{"compound": "Zr2FeIn", "space_group": "P4/mmm", "method": "HSE06 hybrid DFT", "magnetization M [μB per atom]": 0.2}
{"compound": "SrCa3FePtO8", "space_group": "Amm2", "method": "DFT (PBEsol)", "magnetization M [μB per atom]": 0.3}
{"compound": "V2Ru4GaSi", "space_group": "P4_2/mmc", "method": "MS2", "magnetization M [μB per atom]": 0.1}
{"compound": "NiAgF2", "space_group": "R-3m", "system": "(11-20) surface, 5.8 Å film", "method": "HSE06 hybrid DFT", "magnetization M [μB per atom]": 0.5}
{"compound": "Co4Ni6CuRu", "space_group": "I4/mmm", "method": "DFT (PBEsol)", "magnetization M [μB per atom]": 1.0}
{"compound": "Fe3Pd4Ni", "space_group": "I4/mmm", "method": "HISS", "magnetization M [μB per atom]": 1.5}
{"compound": "Fe4PdNi7", "space_group": "P-1", "method": "HSE06 hybrid DFT", "magnetization M [μB per atom]": 1.6}
{"compound": "BaVNiAsP", "space_group": "C222_1", "method": "optB88-vdW", "magnetization M [μB per atom]": 0.2}
{"compound": "AlB2-type USi2", "system": "(11-20) surface, 4.0 Å film", "method": "PBEsol+SOC", "remark": "doubtful: differences from other cells or methods may come from unequal k-meshes, smearings or other settings", "magnetization M [μB per atom]": 0.5}
{"compound": "Ta2CrS6", "space_group": "P-31m", "method": "vdW-DF-cx", "magnetization M [μB per atom]": 0.2}
{"compound": "Mg2TiAu3", "space_group": "P4/mmm", "method": "r2SCAN meta-GGA", "magnetization M [μB per atom]": 0.2}
{"compound": "CoCu8", "space_group": "I4/mmm", "system": "(001) surface, 5.3 Å film", "method": "r2SCAN+rVV10", "magnetization M [μB per atom]": 0.2}